{"compound": "tetragonal Zr-Ti-Pb-Ga compound Zr2Ti2PbGa", "space_group": "I4mm, No. 107", "method": "MACE-MPA-0 (machine-learned potential)", "elastic stiffness c44 [GPa]": 47.09, "Poisson's ratio (Voigt–Reuss–Hill average)": 0.312, "isotropic aggregate V_P [km s⁻¹]": 4.621, "aggregate shear-wave velocity V_S [km s⁻¹]": 2.414, "Debye temperature derived from elastic moduli [K]": 293.6}
{"compound": "tetragonal Cs2MgS4Si", "space_group": "I-42m, No. 121", "method": "PET-OMAD-S (machine-learned potential)", "elastic stiffness c44 [GPa]": 6.18, "Poisson's ratio (Voigt–Reuss–Hill average)": 0.309, "isotropic aggregate V_P [km s⁻¹]": 3.432, "aggregate shear-wave velocity V_S [km s⁻¹]": 1.805, "Debye temperature derived from elastic moduli [K]": 199.8}
{"compound": "ScIn3Se6", "space_group": "R3", "method": "SevenNet-l3i5 (machine-learned potential)", "elastic stiffness c44 [GPa]": 11.66, "Poisson's ratio (Voigt–Reuss–Hill average)": 0.377, "isotropic aggregate V_P [km s⁻¹]": 3.709, "aggregate shear-wave velocity V_S [km s⁻¹]": 1.646, "Debye temperature derived from elastic moduli [K]": 185.9}
{"compound": "tetragonal V-Cu compound V3Cu2", "space_group": "I4/mmm, No. 139", "method": "PET-MAD-S 1.6 (machine-learned potential)", "elastic stiffness c44 [GPa]": 65.51, "Poisson's ratio (Voigt–Reuss–Hill average)": 0.343, "isotropic aggregate V_P [km s⁻¹]": 5.705, "aggregate shear-wave velocity V_S [km s⁻¹]": 2.790, "Debye temperature derived from elastic moduli [K]": 401.6}
{"compound": "tetragonal La-Y-Au-Hg compound La5YAu4Hg2", "space_group": "I4mm, No. 107", "method": "PET-OMat-S (machine-learned potential)", "elastic stiffness c44 [GPa]": 15.95, "Poisson's ratio (Voigt–Reuss–Hill average)": 0.360, "isotropic aggregate V_P [km s⁻¹]": 2.937, "aggregate shear-wave velocity V_S [km s⁻¹]": 1.374, "Debye temperature derived from elastic moduli [K]": 152.7}
{"compound": "rhombohedral CaMnO6Si2", "space_group": "R-3, No. 148", "method": "GGA-PBEsol", "elastic stiffness c44 [GPa]": 30.97, "highest phonon frequency at q = 0 for the cell used in the calculation [1/cm]": 1043, "highest spin magnetic moment among all atomic sites [Bohr magnetons]": 4.323, "Poisson's ratio (Voigt–Reuss–Hill average)": 0.335, "isotropic aggregate V_P [km s⁻¹]": 6.354, "aggregate shear-wave velocity V_S [km s⁻¹]": 3.162}
{"compound": "cubic lanthanum nickel antimonide (LaNiSb)", "space_group": "F-43m, No. 216", "method": "GGA-PBEsol", "elastic stiffness c44 [GPa]": 25.84, "Poisson's ratio (Voigt–Reuss–Hill average)": 0.297, "isotropic aggregate V_P [km s⁻¹]": 4.353, "aggregate shear-wave velocity V_S [km s⁻¹]": 2.337, "Debye temperature derived from elastic moduli [K]": 272.7}
{"compound": "CaPdRhP2", "space_group": "I-4m2", "method": "PET-OMat-S (machine-learned potential)", "elastic stiffness c44 [GPa]": 58.70, "Poisson's ratio (Voigt–Reuss–Hill average)": 0.353, "isotropic aggregate V_P [km s⁻¹]": 5.290, "aggregate shear-wave velocity V_S [km s⁻¹]": 2.518, "Debye temperature derived from elastic moduli [K]": 332.1}
{"compound": "tetragonal Sr-Ba-Al compound Sr2BaAl", "space_group": "P4mm, No. 99", "method": "SevenNet-0 (machine-learned potential)", "elastic stiffness c44 [GPa]": 8.37, "Poisson's ratio (Voigt–Reuss–Hill average)": 0.308, "isotropic aggregate V_P [km s⁻¹]": 2.921, "aggregate shear-wave velocity V_S [km s⁻¹]": 1.540, "Debye temperature derived from elastic moduli [K]": 143.9}
{"compound": "hexagonal Hf-Ti-Al compound Hf2Ti2Al3", "space_group": "P6/mmm, No. 191", "method": "PET-OMat-S (machine-learned potential)", "elastic stiffness c44 [GPa]": 78.61, "Poisson's ratio (Voigt–Reuss–Hill average)": 0.226, "isotropic aggregate V_P [km s⁻¹]": 5.420, "aggregate shear-wave velocity V_S [km s⁻¹]": 3.227, "Debye temperature derived from elastic moduli [K]": 407.6}
{"compound": "RuRh3Al4", "space_group": "P4/mmm", "method": "MACE-MPA-0 (machine-learned potential)", "elastic stiffness c44 [GPa]": 120.6, "Poisson's ratio (Voigt–Reuss–Hill average)": 0.252, "isotropic aggregate V_P [km s⁻¹]": 6.773, "aggregate shear-wave velocity V_S [km s⁻¹]": 3.901, "Debye temperature derived from elastic moduli [K]": 541.1}
{"compound": "tetragonal barium lanthanum indium nitride (BaLa2InN)", "space_group": "P4/mmm, No. 123", "method": "PET-OMat-S (machine-learned potential)", "elastic stiffness c44 [GPa]": 22.27, "Poisson's ratio (Voigt–Reuss–Hill average)": 0.258, "isotropic aggregate V_P [km s⁻¹]": 3.687, "aggregate shear-wave velocity V_S [km s⁻¹]": 2.105, "Debye temperature derived from elastic moduli [K]": 224.8}
{"compound": "tetragonal barium hafnium arsenide (BaHf2As2)", "space_group": "I4/mmm, No. 139", "method": "PET-MAD-S 1.6 (machine-learned potential)", "elastic stiffness c44 [GPa]": 26.81, "Poisson's ratio (Voigt–Reuss–Hill average)": 0.302, "isotropic aggregate V_P [km s⁻¹]": 3.409, "aggregate shear-wave velocity V_S [km s⁻¹]": 1.815, "Debye temperature derived from elastic moduli [K]": 205.0}
{"compound": "CaLiLuIn", "space_group": "F-43m", "method": "optB86b-vdW", "elastic stiffness c44 [GPa]": 40.28, "Poisson's ratio (Voigt–Reuss–Hill average)": 0.228, "isotropic aggregate V_P [km s⁻¹]": 3.778, "aggregate shear-wave velocity V_S [km s⁻¹]": 2.242, "Debye temperature derived from elastic moduli [K]": 251.3}
{"compound": "tetragonal Pt-Cd compound PtCd3", "space_group": "P4/mmm, No. 123", "method": "PET-OMAD-S (machine-learned potential)", "elastic stiffness c44 [GPa]": 19.57, "Poisson's ratio (Voigt–Reuss–Hill average)": 0.363, "isotropic aggregate V_P [km s⁻¹]": 3.222, "aggregate shear-wave velocity V_S [km s⁻¹]": 1.496, "Debye temperature derived from elastic moduli [K]": 189.4}
{"compound": "tetragonal gallium aluminum arsenide (GaAl6As7)", "space_group": "I-4m2, No. 119", "method": "PET-OMat-S (machine-learned potential)", "elastic stiffness c44 [GPa]": 51.13, "Poisson's ratio (Voigt–Reuss–Hill average)": 0.247, "theoretical Vickers hardness (H_v, empirical model) [GPa]": 6.029, "isotropic aggregate V_P [km s⁻¹]": 5.594, "aggregate shear-wave velocity V_S [km s⁻¹]": 3.240, "Debye temperature derived from elastic moduli [K]": 373.4}
{"compound": "tetragonal LuO8Si2Ta", "space_group": "I-4m2, No. 119", "method": "PET-OMAD-S (machine-learned potential)", "elastic stiffness c44 [GPa]": 87.78, "Poisson's ratio (Voigt–Reuss–Hill average)": 0.305, "isotropic aggregate V_P [km s⁻¹]": 7.093, "aggregate shear-wave velocity V_S [km s⁻¹]": 3.758, "Debye temperature derived from elastic moduli [K]": 564.9}
{"compound": "tetragonal yttrium gallium silicide (Y2GaSi2)", "space_group": "P4/mbm, No. 127", "method": "GGA-PBEsol", "elastic stiffness c44 [GPa]": 83.77, "Poisson's ratio (Voigt–Reuss–Hill average)": 0.226, "isotropic aggregate V_P [km s⁻¹]": 5.532, "aggregate shear-wave velocity V_S [km s⁻¹]": 3.291, "Debye temperature derived from elastic moduli [K]": 400.7}
{"compound": "tetragonal lithium barium arsenide (LiBaAs)", "space_group": "P4/nmm, No. 129", "method": "GGA-PBEsol", "elastic stiffness c44 [GPa]": 18.45, "Poisson's ratio (Voigt–Reuss–Hill average)": 0.244, "isotropic aggregate V_P [km s⁻¹]": 3.747, "aggregate shear-wave velocity V_S [km s⁻¹]": 2.181, "Debye temperature derived from elastic moduli [K]": 245.0}
{"compound": "MgYCu2", "space_group": "Fm-3m", "method": "HSE", "elastic stiffness c44 [GPa]": 12.85, "Poisson's ratio (Voigt–Reuss–Hill average)": 0.393, "isotropic aggregate V_P [km s⁻¹]": 4.061, "aggregate shear-wave velocity V_S [km s⁻¹]": 1.703, "Debye temperature derived from elastic moduli [K]": 216.3}
{"compound": "trigonal Ga5InP3Sb3", "space_group": "P3m1, No. 156", "method": "MACE-MPA-0 (machine-learned potential)", "elastic stiffness c44 [GPa]": 22.55, "Poisson's ratio (Voigt–Reuss–Hill average)": 0.296, "theoretical Vickers hardness (H_v, empirical model) [GPa]": 3.651, "isotropic aggregate V_P [km s⁻¹]": 4.150, "aggregate shear-wave velocity V_S [km s⁻¹]": 2.235, "Debye temperature derived from elastic moduli [K]": 249.6}
{"compound": "rhombohedral cesium lanthanum thallium iodide (CsLaTl2I6)", "space_group": "R3, No. 146", "method": "SevenNet-0 (machine-learned potential)", "elastic stiffness c44 [GPa]": 2.69, "Poisson's ratio (Voigt–Reuss–Hill average)": 0.413, "isotropic aggregate V_P [km s⁻¹]": 1.556, "aggregate shear-wave velocity V_S [km s⁻¹]": 0.599, "Debye temperature derived from elastic moduli [K]": 53.33}
{"compound": "rhombohedral BBr2KMg2O3", "space_group": "R32, No. 155", "method": "SevenNet-0 (machine-learned potential)", "elastic stiffness c44 [GPa]": 4.76, "highest phonon frequency at q = 0 for the cell used in the calculation [1/cm]": 1215, "Poisson's ratio (Voigt–Reuss–Hill average)": 0.297, "isotropic aggregate V_P [km s⁻¹]": 3.949, "aggregate shear-wave velocity V_S [km s⁻¹]": 2.123, "Debye temperature derived from elastic moduli [K]": 245.0}
{"compound": "NaAuS2", "space_group": "P4/mbm", "method": "BEEF-vdW", "elastic stiffness c44 [GPa]": -4.50}
{"compound": "rhombohedral calcium magnesium selenide (CaMgSe2)", "space_group": "R-3m, No. 166", "method": "SevenNet-l3i5 (machine-learned potential)", "elastic stiffness c44 [GPa]": 28.96, "Poisson's ratio (Voigt–Reuss–Hill average)": 0.275, "isotropic aggregate V_P [km s⁻¹]": 4.857, "aggregate shear-wave velocity V_S [km s⁻¹]": 2.707, "Debye temperature derived from elastic moduli [K]": 312.6}
{"compound": "tetragonal Hf-W-Ru compound Hf2WRu", "space_group": "P4/mmm, No. 123", "method": "SevenNet-l3i5 (machine-learned potential)", "elastic stiffness c44 [GPa]": 28.14, "Poisson's ratio (Voigt–Reuss–Hill average)": 0.404, "isotropic aggregate V_P [km s⁻¹]": 3.776, "aggregate shear-wave velocity V_S [km s⁻¹]": 1.517, "Debye temperature derived from elastic moduli [K]": 196.1}
{"compound": "hexagonal Br2IIn", "space_group": "P6_3/mmc, No. 194", "method": "GGA-PBEsol", "elastic stiffness c44 [GPa]": -1.75}
{"compound": "rhombohedral potassium lutetium bromide (K3LuBr6)", "space_group": "R3, No. 146", "method": "SevenNet-l3i5 (machine-learned potential)", "elastic stiffness c44 [GPa]": 5.87, "Poisson's ratio (Voigt–Reuss–Hill average)": 0.348, "isotropic aggregate V_P [km s⁻¹]": 2.428, "aggregate shear-wave velocity V_S [km s⁻¹]": 1.171, "Debye temperature derived from elastic moduli [K]": 115.6}
{"compound": "rhombohedral barium strontium vanadium oxide (Ba2SrV2O8)", "space_group": "R-3m, No. 166", "method": "revPBE0", "elastic stiffness c44 [GPa]": 26.71, "highest phonon frequency at q = 0 for the cell used in the calculation [1/cm]": 921.2, "Poisson's ratio (Voigt–Reuss–Hill average)": 0.320, "isotropic aggregate V_P [km s⁻¹]": 4.778, "aggregate shear-wave velocity V_S [km s⁻¹]": 2.456, "Debye temperature derived from elastic moduli [K]": 326.4}
{"compound": "HfPt2Ga", "space_group": "P63/mmc", "method": "PET-MAD-S 1.6 (machine-learned potential)", "elastic stiffness c44 [GPa]": 57.30, "Poisson's ratio (Voigt–Reuss–Hill average)": 0.330, "isotropic aggregate V_P [km s⁻¹]": 4.107, "aggregate shear-wave velocity V_S [km s⁻¹]": 2.067, "Debye temperature derived from elastic moduli [K]": 268.2}
{"compound": "rhombohedral AsSbSnZn", "space_group": "R3m, No. 160", "method": "PET-OMat-S (machine-learned potential)", "elastic stiffness c44 [GPa]": 12.17, "Poisson's ratio (Voigt–Reuss–Hill average)": 0.292, "isotropic aggregate V_P [km s⁻¹]": 3.500, "aggregate shear-wave velocity V_S [km s⁻¹]": 1.897, "Debye temperature derived from elastic moduli [K]": 204.1}
{"compound": "trigonal Nb-W-Cr compound Nb2W3Cr4", "space_group": "P-3m1, No. 164", "method": "SevenNet-0 (machine-learned potential)", "elastic stiffness c44 [GPa]": 40.44, "Poisson's ratio (Voigt–Reuss–Hill average)": 0.438, "isotropic aggregate V_P [km s⁻¹]": 5.082, "aggregate shear-wave velocity V_S [km s⁻¹]": 1.687, "Debye temperature derived from elastic moduli [K]": 234.2}